## F12H12HfO4W (C2/m, no. 12)
r2SCAN+rVV10 results
heat of formation: -2.01 eV per atom

## NaCuMgTe2 (P3m1)
r2SCAN+rVV10 results
heat of formation: -0.75 eV per atom